When a Zn atom (bonded to 5 O; to 4 O without the defect; 3.07 Å from the defect) at interstitial H (charge -1; as a hydroxyl; nearest metals Ga at 2.4 Å, Ga at 2.6 Å, Zn at 2.7 Å, Ga at 2.8 Å and In at 3.0 Å) in amorphous indium gallium zinc oxide with an atomic ratio of In:Ga:Zn = 1:4:1 is calculated with r²SCAN (remark: such values missed their lab check; a learned potential made the glass; it may ionize in a larger cell; metals trap two of the electrons, and in HSE06 such forms are almost never as stable as charge +1), the quadrupole coupling C_Q of ⁶⁷Zn is 39.3 MHz and the field-gradient asymmetry η is 0.16.
We ran HSE06 on r2SCAN geometries on a Zn atom (bonded to 4 O; 3.09 Å from the defect) at interstitial H (charge -1; as a hydroxyl; nearest metals Zn at 2.3 Å, Zn at 2.4 Å, Zn at 2.6 Å, Ga at 2.6 Å and Zn at 2.6 Å) in amorphous Ga-Zn-O with Ga:Zn = 1:5 (remark: such values missed their lab check; a learned potential made the glass; metals trap two of the electrons, and in HSE06 such forms are almost never as stable as charge +1; includes a lasting rearrangement of the glass; the sign means little, as η is near 1) and found that its quadrupole coupling C_Q of ⁶⁷Zn is -13.1 MHz.
We ran LAK on r2SCAN geometries on a Zn atom (bonded to 4 O; 3.75 Å from the defect) at interstitial H (charge +1; as a hydroxyl; nearest metals Zn at 2.3 Å, Zn at 2.5 Å, Zn at 2.5 Å, Zn at 2.6 Å and Ga at 2.8 Å) in amorphous In-Ga-Zn oxide (In:Ga:Zn = 2:1:3) (remark: such values missed their lab check; a learned potential made the glass) and found that its quadrupole coupling C_Q of ⁶⁷Zn is -18.5 MHz.
When a Zn atom (bonded to 4 O; 3.31 Å from the defect) at interstitial H (charge -1; as H on metal; nearest metals Zn at 1.6 Å, In at 1.8 Å, Zn at 2.3 Å, Zn at 3.3 Å and In at 3.4 Å) in amorphous In-Zn-O with In:Zn = 1:2 is calculated with HSE06 on r2SCAN geometries (remark: such values missed their lab check; a learned potential made the glass; usually not the lowest form at this charge), the quadrupole coupling C_Q of ⁶⁷Zn is 17.4 MHz.
We ran r2SCAN with semicore states on a Zn atom (bonded to 4 O at 1.89 to 2.06 Å) in amorphous indium gallium zinc oxide with an atomic ratio of In:Ga:Zn = 1:3:6 (defect-free quenched configuration #5) (remark: such values missed their lab check; a learned potential made the glass) and found that its quadrupole coupling C_Q of ⁶⁷Zn is 25.2 MHz.
When a Zn atom (bonded to 4 O; 2.34 Å from the defect) at interstitial H (charge -1; as a hydroxyl; nearest metals Zn at 2.3 Å, Zn at 2.5 Å, In at 2.8 Å, Zn at 3.3 Å and In at 3.3 Å) in amorphous In-Zn oxide (In:Zn = 1:1) is calculated with LAK on r2SCAN geometries (remark: such values missed their lab check; a learned potential made the glass; it may ionize in a larger cell; metals trap two of the electrons, and in HSE06 such forms are almost never as stable as charge +1), the quadrupole coupling C_Q of ⁶⁷Zn is 31.9 MHz.
We ran r²SCAN on a Zn atom (bonded to 4 O; 3.59 Å from the defect) (the higher in coupling of 2 such) at an O vacancy holding one H (charge +1; as H on metal; the missing O was bonded to 2 In and 2 Zn; nearest metals Zn at 2.0 Å, Zn at 2.0 Å, In at 2.2 Å, In at 2.9 Å and Zn at 3.2 Å) in amorphous In-Zn-O with In:Zn = 1:5 (remark: such values missed their lab check; a learned potential made the glass) and found that its quadrupole coupling C_Q of ⁶⁷Zn is 8.8 MHz and its field-gradient asymmetry η is 0.82.
When a Zn atom (bonded to 4 O; 3.10 Å from the defect) at interstitial H (charge +1; as a hydroxyl; nearest metals Ga at 2.4 Å, Zn at 2.5 Å, Ga at 2.6 Å, Zn at 3.1 Å and Zn at 3.1 Å) in amorphous Ga-Zn-O with Ga:Zn = 1:1 is calculated with HSE06 on r2SCAN geometries (remark: such values missed their lab check; a learned potential made the glass; includes a lasting rearrangement of the glass), the quadrupole coupling C_Q of ⁶⁷Zn is 30.8 MHz.